## atom of copper in place of silicon at the coincidence boundary between Si-terminated (111) CoSi2 and Ta-terminated (0001) TaN of the WC structure type, A = 0.86 nm² per solute, coincidence lattice of 7:12 surface meshes, azimuthal rotation 10.9°, TaN strained by -2.2% and -2.2%
PBEsol results
remark: the same calculation in r2SCAN missed its lab check; an idealized interface, with no sites tried inside the TaN; the conductor would break within itself first
Rice-Wang strengthening energy per solute atom (positive = strengthening, negative = embrittling), solute remaining on the CoSi2 surface: 0.55 eV